First-principles data

| compound | space group | method | result |
|---|---|---|---|
| RbScZnBrCl5 | P1 | HSE | mean distance from Cl to its 2 nearest neighbours 2.490 Å |
| Rb$_3$I$_2$ClF$_6$ | C2/m | GGA-PBEsol | mean distance from Cl to its 2 nearest neighbours 1.877 Å; mean distance from I to its 2 nearest neighbours 2.106 Å |
| Cs$_2$BrClF$_4$ | P2/m | r²SCAN | mean distance from Cl to its 2 nearest neighbours 1.872 Å; mean distance from Br to its 2 nearest neighbours 1.971 Å |
| Lu$_2$Sc$_2$S$_4$Br$_3$Cl | Fmm2 | r²SCAN+D3(BJ) | mean distance from Cl to its 2 nearest neighbours 2.517 Å |
| Rb$_2$LuGaBrCl$_5$ | P1 | GGA-PBEsol | mean distance from Cl to its 2 nearest neighbours 2.741 Å |
| Rb$_2$LuGaBr$_3$Cl$_3$ | P1 | GGA-PBEsol | mean distance from Cl to its 2 nearest neighbours 2.738 Å |
| RbCdYBr5Cl | P1 | HSE | mean distance from Cl to its 2 nearest neighbours 2.668 Å |